formula & symmetry & system & method & result \\
\hline
Ti$_4$Ni$_4$GeSi$_3$ & Pm, #6 & +2.25% shear, axes [010] and [001] & PBEsol & ⟨d$_{NN}$⟩ 2.374 Å; shortest Ni–neighbor distance in the first coordination shell 2.259 Å; longest Ni bond length in the first coordination shell 2.943 Å \\
PtBrCl & Cc, #9 & +0.5% isotropic strain within the (010) plane & rev-vdW-DF2 & longest Br bond length in the first coordination shell 2.438 Å; lattice strain Δd/d$_0$ of the (010) planes -0.420 % \\